First-principles data

With transition-state theory on optB88-vdW//r2SCAN+rVV10, we obtain for the reaction O-H* + Mo(MeCp)(CO)2(NO) → O-Mo(CO)2(NO)* + MeCpH (Mo(MeCp)(CO)2(NO) = dicarbonyl(methylcyclopentadienyl)(nitrosyl)molybdenum) on a-SiO2 (4.1 OH/nm²) (1.45 nm² cell, gas at 10 Pa) (remark: not checked against measurements; one patch of a glass that a learned potential made; the slab has a lower form) an Arrhenius activation energy for product desorption into the gas phase at 250 °C of 0.91 eV and a lg(k_des/s⁻¹) for gaseous product desorption, T = 250 °C of 8.9.

With transition-state theory on optB88-vdW//r2SCAN+rVV10, we obtain for the reaction N-H* + RuCpEt(CO)2 → N-RuEt(CO)2* + CpH (RuCpEt(CO)2 = dicarbonyl(cyclopentadienyl)(ethyl)ruthenium) on amorphous Si3N4 film surface with NH2 and NH site densities of 4.3 and 4.3 nm⁻², respectively (1.16 nm² cell, gas at 10 Pa) (remark: not checked against measurements; its edge-sharing tetrahedra may be unusually reactive; one patch of a glass that a learned potential made; the slab has a lower form) an Arrhenius activation energy for product desorption into the gas phase at 250 °C of 0.61 eV and a lg(k_des/s⁻¹) for gaseous product desorption, T = 250 °C of 11.1.